We ran SCAN on niobium monophosphide (NbP) in No. 187 and found that its E_f is -1.1 eV atom⁻¹. When Fe2CoNi2 in No. 107 is calculated with r²SCAN, the magnetic moment is 1.7 μ_B/atom. We ran GW (G0W0@PBE) on zinc-blende GaP in F-43m and found that its calculated Eg is 2.1 eV. As measured, it has a band gap of 2.25 eV (zincblende, indirect). We ran DFT-LDA on Zn4InScO7 in No. 194 and found that its me* is 0.20 mₑ. We ran HSE on RuFeTe4 in No. 10 (under uniaxial strain of +2% in the [010] direction) and found that its calculated Eg (direct) is 1.630 eV. We ran GGA-PBE on Sn6P3I2Cl in No. 12 (at p = 0.5 GPa) and found that its V/N is 29 Å³/atom. When TiSnS4 in No. 164 ((0001) biaxial strain, ε = +2.4%) is calculated with DFT-LDA, the minimum optical phonon frequency ω_min at the Γ point (imaginary modes negative) is 32.88 cm-1. We ran MACE-MPA-0 (machine-learned potential) on Ag2PbGeSe4 in No. 82 (under uniaxial strain of +2% in the [110] direction) and found that its V/N is 30 Å³/atom.